Calculated properties

r²SCAN+rVV10 predicts that a Cl atom (bonded to Al and 2 Ru of the surface; one of 2 alike) of reacted SiMe2Cl2 (split into C2H6Si (on Ru) and 2 × Cl (on Al and Ru)) on pristine RuAl (110) facet (coverage 1.00 per nm²) (remark: other products may be lower) has a d(Cl–Al_surf) of 2.44 Å, a closest Cl–Ru contact distance to the surface of 2.48 Å, a maximum Cl–Ru bond distance to the substrate of 2.50 Å and a Δz above the uppermost heavy atom of the adsorbate-free surface of 2.0 Å.

r²SCAN+rVV10 gives a Cl atom (in AlClHO; bonded to Al) of the adsorbed product of the step O-AlCl2* + H2O → O-AlCl(OH)* + HCl (earlier: AlCl3 monomer binds at O-H and loses Cl as HCl) on amorphous InGaZnO4 with 6.9 OH per nm² (coverage 0.86 per nm²) (remark: one small patch, and a learned potential made the glass; the surface is metastable, as it has a lower form; the product may have lower forms) a bond length d(Cl-Al) of 2.11 Å and a Δz above the uppermost heavy atom of the adsorbate-free surface of 2.6 Å.

r²SCAN+rVV10 gives a Cl atom (bonded to Al of the surface) of the adsorbed product of the step MoCl5 → MoCl4* + Cl* on clean Al(111) surface (coverage 0.91 per nm²) (remark: the product may have lower forms) a d(Cl–Al_surf) of 2.18 Å and a Δz above the uppermost heavy atom of the adsorbate-free surface of 2.5 Å.

r²SCAN+rVV10 gives a Cl atom (bonded to Al of the surface) of the adsorbed product of the step SiMe3Cl → SiMe3* + Cl* on bare α-Al2O3(0001) (coverage 0.73 per nm²) (remark: the product may have lower forms) a d(Cl–Al_surf) of 2.15 Å and a Δz above the uppermost heavy atom of the adsorbate-free surface of 2.6 Å.

r²SCAN+rVV10 predicts that a surface Cl atom (bonded to Al of the adsorbate; 2.8 Å above the adsorbate-free surface's top heavy atom) beside reacted AlEt3 (split into C4H10AlCl (with Cl from the slab, with no bond to the surface) and C2H5 (on Si)) on Cl–Si(100)(2×1) with one Si–Cl bond per dimer atom (coverage 0.85 per nm²) (remark: other products may be lower) has a distance from surface Cl to the bonded Al atom of the adsorbate of 2.13 Å.

r²SCAN+rVV10 gives a Cl atom (bonded to Al and 2 Ni of the surface) of reacted Si2Cl6 (split into Cl5Si2 (on Ni) and Cl (on Al and Ni)) on pristine NiAl (110) facet (coverage 1.08 per nm²) (remark: other products may be lower) a d(Cl–Al_surf) of 2.32 Å, a closest Cl–Ni contact distance to the surface of 2.41 Å, a maximum Cl–Ni bond distance to the substrate of 2.46 Å and a Δz above the uppermost heavy atom of the adsorbate-free surface of 1.7 Å.

r²SCAN+rVV10 predicts that a Cl atom (bonded to Al; accepting an H bond from N; one of 2 alike) of intact adsorbed AlMeCl2 on Si₃N₄(0001) (β phase, NH₂: 6.0 nm⁻², NH: 6.0 nm⁻²) (coverage 0.67 per nm²) has a bond length d(Cl-Al) of 2.16 Å, a d(H···A) of the H-bond accepted from N of 2.56 Å and a Δz above the uppermost heavy atom of the adsorbate-free surface of 2.4 Å.